When cubic AsCoPd (F-43m) is calculated with PET-OMat-S (machine-learned potential), the formation enthalpy is -0.1 eV/atom. We ran PBEsol+SOC on NaCl-type barium selenide and found that its formation enthalpy is -2.1 eV/atom. In experiments on it, the formation enthalpy is -89 kcal/mol (298.15 K). When delta-AuSn (P63/mmc) is calculated with PBEsol, the formation enthalpy is -0.2 eV/atom. As measured, it has a formation enthalpy of -30.5 kJ/mol (hexagonal, 298 K). We ran LDA on tetragonal AuIrSr4 (P4/mmm) and found that its formation enthalpy is -0.4 eV/atom. When tetragonal hafnium nitride iodide (P4/nmm) is calculated with MACE-MPA-0+D3(BJ) (machine-learned potential), the formation enthalpy is -1.6 eV/atom. We ran LDA+SOC on cubic BaMgNa2 (Fm-3m) and found that its formation enthalpy is 0.1 eV/atom. We ran PBEsol on trigonal Be2CdTe4Zn (P3m1) and found that its formation enthalpy is -0.3 eV/atom. We ran SG4 on monoclinic Bi2NaRbTe4 (C2) (remark: doubtful: it includes the strain energy of another functional's geometry) and found that its formation enthalpy is -0.4 eV/atom. When tetragonal Br4Rb2Se (I4/mmm) is calculated with SG4, the formation enthalpy is -1.1 eV/atom. When rhombohedral As2Cs2Cu3K (R-3m) is calculated with TM, the formation enthalpy is -0.2 eV/atom. We ran r²SCAN on YIn3Cu4O8 (R-3m) and found that its formation enthalpy is -1.7 eV/atom. When rhombohedral CrFe3Zr2 (R-3m) is calculated with PBEsol (remark: not the ground state), the formation enthalpy is -0.2 eV/atom. When trigonal AuGa3Sc2 (P3m1) is calculated with OFR2, the formation enthalpy is -0.7 eV/atom. When orthorhombic Au4K4SSe2Te (Imm2) is calculated with r²SCAN, the formation enthalpy is -0.8 eV/atom. We ran r2SCAN+rVV10 on monoclinic HfNb2Se5Te (Cm) and found that its formation enthalpy is -1.1 eV/atom. We ran BEEF-vdW on tetragonal AlAs4Ga2Tl (I-42m) and found that its formation enthalpy is -0.2 eV/atom.